Hf<sub>0.5</sub>Zr<sub>0.5</sub>O<sub>2</sub>:Sc (Pca2₁, 18.8% cation-site substitution, 4.69% of O sites vacant for charge balance), stress-free, Hf<sub>13</sub>Zr<sub>13</sub>Sc<sub>6</sub>O<sub>61</sub> SQS supercell, one configuration
functional: r²SCAN+rVV10
remark: the polar phase is strongly distorted; a more distorted form of the stress-free polar phase is lower
mean Bader net atomic charge on scandium: 2.12 e
mean Bader net atomic charge on hafnium: 2.72 e
mean Bader net atomic charge on zirconium: 2.68 e
mean Bader net atomic charge on oxygen: -1.36 e

random wurtzite Al0.75Sc0.25N alloy
functional: r²SCAN
average Bader atomic charge of Sc: 1.89 e
average Bader atomic charge of Al: 2.50 e
average Bader atomic charge of N: -2.34 e

tetragonal (P42/nmc) Hf0.5Zr0.5O2 with Sc on 6.25% of the cation sites and compensating vacancies on 1.56% of the O sites, stress-free, one quasi-random Hf15Zr15Sc2O63 cell
functional: r²SCAN+rVV10
mean Bader net atomic charge on scandium: 2.13 e
mean Bader net atomic charge on hafnium: 2.74 e
mean Bader net atomic charge on zirconium: 2.70 e
mean Bader net atomic charge on oxygen: -1.36 e

Sc,F-codoped t-HfO<sub>2</sub> (P42/nmc) with 6.25% Sc on the cation sublattice and 3.12% F on the anion sublattice, stress-free, Hf<sub>30</sub>Sc<sub>2</sub>O<sub>62</sub>F<sub>2</sub> SQS supercell, one configuration
functional: r²SCAN+rVV10
mean Bader net atomic charge on scandium: 2.13 e
mean Bader net atomic charge on hafnium: 2.74 e
mean Bader net atomic charge on oxygen: -1.37 e
mean Bader net atomic charge on fluorine: -0.81 e

Sc-doped antipolar o-ZrO<sub>2</sub> (Pbca), Sc on 6.25% of cation sites, 1.56% compensating and 1.56% uncompensated V_O as fractions of O sites, stress-free, Zr<sub>30</sub>Sc<sub>2</sub>O<sub>62</sub> SQS supercell, one configuration
functional: r²SCAN+rVV10
mean Bader net atomic charge on scandium: 2.11 e
mean Bader net atomic charge on zirconium: 2.65 e
mean Bader net atomic charge on oxygen: -1.35 e

O-deficient, Sc-doped monoclinic Hf<sub>0.5</sub>Zr<sub>0.5</sub>O<sub>2</sub> (P21/c), 6.25% of cation sites holding Sc and 1.56% of O sites empty for charge neutrality, in-plane lattice fixed to the polar phase's (001) plane at +2% biaxial strain, most stable orientation of this phase, one Hf<sub>15</sub>Zr<sub>15</sub>Sc<sub>2</sub>O<sub>63</sub> special quasirandom structure
functional: r²SCAN+rVV10
mean Bader net atomic charge on scandium: 2.11 e
mean Bader net atomic charge on hafnium: 2.72 e
mean Bader net atomic charge on zirconium: 2.68 e
mean Bader net atomic charge on oxygen: -1.35 e

HfO<sub>2</sub>:Sc (Pca2₁, 12.5% cation-site substitution, 3.12% of O sites vacant for charge balance), (001)-oriented film at -2% biaxial strain, single Hf<sub>28</sub>Sc<sub>4</sub>O<sub>62</sub> special quasirandom structure
functional: r²SCAN+rVV10
mean Bader net atomic charge on scandium: 2.11 e
mean Bader net atomic charge on hafnium: 2.72 e
mean Bader net atomic charge on oxygen: -1.36 e

Sc+V co-substituted ZrO<sub>2</sub> with the tetragonal P42/nmc structure (cation-site fractions: 9.38% Sc, 9.38% V), stress-free, Zr<sub>26</sub>Sc<sub>3</sub>V<sub>3</sub>O<sub>64</sub> SQS supercell, one configuration
functional: r²SCAN+rVV10
mean Bader net atomic charge on scandium: 2.14 e
mean Bader net atomic charge on zirconium: 2.69 e
mean Bader net atomic charge on vanadium: 2.32 e
mean Bader net atomic charge on oxygen: -1.30 e

antipolar orthorhombic (Pbca) ZrO<sub>2</sub> doped with 18.8 cat.% Sc, charge-compensated by oxygen vacancies on 4.69% of the O sites, stress-free, Zr<sub>26</sub>Sc<sub>6</sub>O<sub>61</sub> SQS supercell, one configuration
functional: r²SCAN+rVV10
mean Bader net atomic charge on scandium: 2.12 e
mean Bader net atomic charge on zirconium: 2.68 e
mean Bader net atomic charge on oxygen: -1.35 e

HfO<sub>2</sub>:Sc (Pca2₁, 6.25% cation-site substitution, 1.56% of O sites vacant for charge balance), (001)-oriented film at +1% biaxial strain, single Hf<sub>30</sub>Sc<sub>2</sub>O<sub>63</sub> special quasirandom structure
functional: r²SCAN+rVV10
mean Bader net atomic charge on scandium: 2.12 e
mean Bader net atomic charge on hafnium: 2.73 e
mean Bader net atomic charge on oxygen: -1.37 e

monoclinic (P21/c) ZrO2 with Sc on 6.25% of the cation sites and compensating vacancies on 1.56% of the O sites, clamped to the polar phase's (001) plane at -3% biaxial strain, in its own lowest orientation, one quasi-random Zr30Sc2O63 cell
functional: r²SCAN+rVV10
mean Bader net atomic charge on scandium: 2.10 e
mean Bader net atomic charge on zirconium: 2.67 e
mean Bader net atomic charge on oxygen: -1.34 e

Sc-doped AlN in the planar-constrained layered hexagonal phase (41.7% overall cation substitution, dopants only in every other (0001) plane), σ = 0, Al<sub>28</sub>Sc<sub>20</sub>N<sub>48</sub> supercell
functional: r²SCAN+rVV10
mean Bader net atomic charge on scandium: 1.89 e
mean Bader net atomic charge on aluminum: 2.49 e
mean Bader net atomic charge on nitrogen: -2.24 e